{"compound": "IrSn4", "space_group": "I41/acd", "system": "neutral tin vacancy (V_Sn), Sn-rich growth conditions", "method": "DFT-r2SCAN", "formation energy [eV]": 1.61}
{"compound": "Li2MgBr4", "space_group": "Cmmm", "system": "bromine vacancy (V_Br), 4g site at (0.26, 0, 0)", "method": "r2SCAN with HSE06 band edges", "transition level above valence band (+1/0) [eV]": 4.48, "transition level below conduction band (+1/0) [eV]": 1.32, "transition level above valence band (0/-1) [eV]": 4.59, "transition level below conduction band (0/-1) [eV]": 1.22}
{"compound": "PdRhO2 delafossite", "system": "(01-12) facet, O termination above PdRh", "method": "DFT-r2SCAN", "surface energy [J/m2]": 1.23}
{"compound": "Sc2(CN2)3", "space_group": "R-3c", "system": "interstitial Cu, in the growth that favours it most", "method": "r2SCAN with HSE06 band edges", "formation energy with Fermi level at valence band top (charge +3) [eV]": -2.09, "formation energy with Fermi level at valence band top (charge +2) [eV]": -2.22, "formation energy with Fermi level at valence band top (charge +1) [eV]": -1.14, "formation energy with Fermi level at valence band top (charge 0) [eV]": 3.33, "formation energy with Fermi level at valence band top (charge -1) [eV]": 6.39, "formation energy with Fermi level at valence band top (charge -2) [eV]": 10.75}
{"compound": "tetradymite-type Hf2PTe2", "space_group": "R-3m", "method": "r2SCAN+rVV10", "formation energy [eV/atom]": -1.18}
{"compound": "Tl3NbSe4", "space_group": "I-43m", "system": "(110) facet, a half layer of Tl termination above Se", "method": "r2SCAN+rVV10", "tensile surface stress averaged over directions [N/m]": 0.1}
{"compound": "Cu2FeSiS4", "space_group": "Pmn21", "system": "(120) facet, CuS termination above SiS and CuS", "method": "DFT-r2SCAN", "filled surface states above valence top [eV]": 0.12, "empty surface states below conduction bottom [eV]": 0.46, "tensile surface stress averaged over directions [N/m]": 0.2}
{"compound": "La12MgIn3", "space_group": "P4/mmm", "system": "(001) facet, LaIn termination above 2 La, LaIn, 2 La and LaIn", "method": "DFT-r2SCAN", "work function [eV]": 2.70}
{"compound": "Ni0.25Al3.75C3", "space_group": "R-3m", "system": "randomly substituted solid solution", "method": "DFT-r2SCAN", "formation energy [eV/atom]": -0.12}
{"compound": "CaV4O6", "space_group": "Cmcm", "system": "(010) facet, 2 O termination above O", "method": "DFT-r2SCAN", "tensile surface stress averaged over directions [N/m]": 1.0}
{"compound": "V2SiO4", "space_group": "Fd-3m", "system": "(110) facet, a half layer of V termination above O, from the bulk band edges", "method": "DFT-HSE06", "ionization energy [eV]": 4.79}
{"compound": "Co2Ni7", "space_group": "P-31m", "system": "(10-11) surface, ending in half a plane of Ni over CoNi2", "method": "DFT-r2SCAN", "moment within spheres of topmost atoms (Ni) [μB]": 0.87, "moment within spheres of topmost atoms (Co) [μB]": 2.09}
{"compound": "rhombohedral Bi2Te3", "space_group": "R-3m", "system": "bismuth self-interstitial (Bi_i), under the most favorable growth conditions for the defect", "method": "r2SCAN+rVV10 with HSE06 band edges", "remark": "further charges may be stable", "formation energy with Fermi level at valence band top (charge +3) [eV]": -0.19, "formation energy with Fermi level at valence band top (charge +1) [eV]": 1.28}
{"compound": "melilite-type Ba2MgSi2O7", "system": "(001) facet, 2 Ba termination above 2 O", "method": "DFT-r2SCAN", "filled surface states above valence top [eV]": 0.13, "tensile surface stress averaged over directions [N/m]": -0.4}
{"compound": "Hg2Cd", "space_group": "I4/mmm", "system": "(001) facet, Hg termination above Cd", "method": "DFT-r2SCAN", "outer atoms move out from slab middle (Hg) [Å]": 0.30}
{"compound": "Mn0.75V0.25O2", "space_group": "P42/mnm", "system": "randomly substituted solid solution", "method": "DFT-HSE06", "calculated band gap [eV]": 1.26}
{"compound": "K2BeF4", "space_group": "Pnma", "system": "(100) facet, KF termination above K, from the bulk band edges", "method": "DFT-HSE06", "ionization energy [eV]": 8.98}
{"compound": "CuHg2GaS4", "space_group": "I-4", "system": "(102) facet, S termination above CuHg2GaS2, from the bulk band edges", "method": "DFT-HSE06", "ionization energy [eV]": 5.97}
{"compound": "CuAlTeSe", "space_group": "Cc", "system": "Mg on Al's site", "method": "r2SCAN with HSE06 band edges", "transition level above valence band (0/-1) [eV]": 0.07, "transition level below conduction band (0/-1) [eV]": 2.09}
{"compound": "Ca2SnSe3", "space_group": "P-3m1", "system": "(10-11) facet, a half layer of Sn termination above Se, from the bulk band edges", "method": "DFT-HSE06", "ionization energy [eV]": 4.29}
{"compound": "C2H4K2N2O5", "space_group": "P21/c", "system": "electron self-trapping", "method": "r2SCAN+rVV10", "trapping energy [eV]": 1.20, "level below conduction band [eV]": 2.77, "distortion energy [eV]": 1.57}
{"compound": "GdTaO4", "space_group": "P2/c", "system": "(001) facet, O termination above O and GdTa", "method": "DFT-r2SCAN", "moment within spheres of topmost atoms (Gd) [μB]": 6.83}
{"compound": "Sn3IrS8", "space_group": "R-3m", "method": "r2SCAN+rVV10", "exfoliation energy [meV/Å²]": 19.2, "exfoliation energy [meV/atom]": 74, "exfoliation energy from a better stacking [meV/Å²]": 22.3, "layer states at Fermi level [per eV per atom]": 0.54}
{"compound": "C4H8CuN4O8", "space_group": "C2/c", "system": "(11-1) facet, O (out of HO3) termination above N, H, O, HO2 (out of HO3) and H, from the bulk band edges", "method": "r2SCAN+rVV10", "ionization energy [eV]": 6.81}
{"compound": "Sr2MgMoO6", "space_group": "I4/m", "system": "Sr on Mg's site", "method": "r2SCAN with HSE06 band edges", "remark": "further charges may be stable", "transition level above valence band (+1/0) [eV]": 0.98, "transition level below conduction band (+1/0) [eV]": 2.56}
{"compound": "SnSe5", "space_group": "C2/m", "system": "(001) facet, Se termination above Se and Se and, on the other side, Se termination above Sn", "method": "r2SCAN+rVV10", "mean surface energy [J/m²]": 0.27, "filled surface states above valence top [eV]": 0.41, "mean tensile surface stress averaged over directions [N/m]": -1.4}
{"compound": "Sr2YbTaO6", "space_group": "P21/c", "system": "(10-1) facet, O termination above O and O", "method": "DFT-r2SCAN", "filled surface states above valence top [eV]": 0.20, "tensile surface stress averaged over directions [N/m]": 1.3}
{"compound": "Au2InSn", "space_group": "Pmmn", "system": "(001) facet, Sn termination above 2 Au", "method": "DFT-r2SCAN", "tensile surface stress averaged over directions [N/m]": 0.5}
{"compound": "CaLaPtCu", "space_group": "Amm2", "system": "(100) facet, CaPt termination above LaCu", "method": "DFT-r2SCAN", "work function [eV]": 2.97}
{"compound": "monoclinic HfO2", "space_group": "P21/c", "system": "F on O's site next to La on Hf's site", "method": "PBE0", "transition level above valence band (+1/0) [eV]": 0.90, "transition level above valence band (0/-2) [eV]": 5.96}
{"compound": "Ca3In2As4", "space_group": "Pnnm", "system": "magnesium dopant on an indium site (Mg_In)", "method": "DFT-HSE06", "transition level above valence band (0/-1) [eV]": 0.01, "transition level below conduction band (0/-1) [eV]": 0.86}
{"compound": "Pb5ZrTi4O15", "space_group": "Cmm2", "system": "(150) facet, ZrTi4O10 termination above Pb5O5, from the bulk band edges", "method": "DFT-r2SCAN", "electron affinity [eV]": 3.25}